First-principles data

crystal & case & theory & remark & core-level Si 2p3/2 binding-energy shift (relative to Si bonded to 3 O and C in gaseous Si(nPr)(OMe)3) [eV] \\
\hline
a-SiO2 (4.1 OH/nm²) & Si atom (in C4H10OSi; bonded to O and C, and to 2 O of the surface) of the adsorbed product of the step O-H* + O-Si(nPr)(OMe)2* → (O)2Si(nPr)(OMe)* + MeOH (earlier: Si(nPr)(OMe)3 binds at O-H and loses OMe as MeOH), surface coverage 0.69 nm⁻² & PBEsol ΔSCF on r²SCAN+rVV10 geometries & not checked against measurements; one small patch, and a learned potential made the glass; the surface is metastable, as it has a lower form; the product may have lower forms & 0.95 \\